First-principles data

InAsSe (space group Pnma) by AMSET without the carriers' screening of phonons (r2SCAN's bands fitted to HSE06's, with spin-orbit coupling) => Seebeck coefficient with 10¹⁹ holes per cm³ at 900 K by AMSET 482 μV/K, rate at which polar phonons scatter holes in the pure crystal at 900 K 176.2 per ps, share of polar phonons in the pure crystal's scattering of holes at 900 K 76 %, conductivity with 10¹⁹ holes per cm³ at 900 K by AMSET 13 S/cm
SbO(AsO4) (space group P212121), (010) surface by DFT (r2SCAN) => surface energy 1.06 J/m²
Al3Zr5N (space group P6_3/mcm, hexagonal), (21-32) surface plane by DFT (r2SCAN) => work function 3.50 eV
Th2SBr2 (space group R-3m, rhombohedral) by r2SCAN, with a whole hole => cross-section at the first peak of the S K edge with a whole hole 0.190 Mb, first peak of the S K edge with a whole hole 2475.89 eV, first inflection of the S K edge with a whole hole 2471.6 eV, tallest peak of the S K edge with a whole hole 2475.9 eV
MnTl2Cl4 (space group P2_1/m, monoclinic) by hybrid DFT (HSE06) => theoretical least direct gap 4.43 eV
211 MAX phase AlTi2C, wavelength: 555, thickness: 200 by PBEsol, from the optical spectrum => plasma energy of the free electrons 3.82 eV
Y5Sb3 (space group P6_3/mcm, hexagonal) by DFT (r2SCAN) => ratio of the second-greatest to the greatest of the three principal plasma energies 0.65, share of sunlight that a flat surface absorbs 56 %, transmittance of daylight through a film 10 nm thick 41 %, plasmonic quality −ε1/ε2 at 633 nm 0.00, reflectance at 633 nm 40 %, contrast of the reflectance between polarisations at 633 nm 3 points
delafossite AlAgO2 (space group R-3m, rhombohedral) by DD-RSH-CAM with spin-orbit coupling => theoretical excess of the least direct gap over the band gap by DD-RSH-CAM 1.63 eV
Sr3Fe2O7 (space group I4/mmm) by DFT (r2SCAN) => contrast of the reflectance between polarisations at 633 nm 11 points, mean ε2 of the transitions between bands from 800 to 2500 nm 6.0, mean absorption of a small sphere in water from 700 to 1350 nm 11.5 μm² per μm³, mean absorption of a small sphere in water from 400 to 700 nm 22.3 μm² per μm³
MnPt12Sn3 (space group P4/mmm) by DFT (r2SCAN) => bulk modulus 222 GPa
WMnMg2O6 (space group R3, rhombohedral) by hybrid DFT (HSE06) => free path beyond which half of the heat is carried at 300 K by the Boltzmann equation in HSE06 41.1 nm, share of the heat-carrying phonons' scattering that is by four-phonon collisions at 300 K by the Boltzmann equation in HSE06 6.5 %
rock-salt LaO by DFT (r2SCAN) => logarithmic mean energy of the phonons that couple in r2SCAN 15.5 meV, London penetration depth without defects in r2SCAN 43 nm, coherence length without defects in r2SCAN 37 nm, spread of the superconducting gap over the Fermi surface in r2SCAN 21 %, product of λ and the phonons' mean square energy in r2SCAN 440 meV²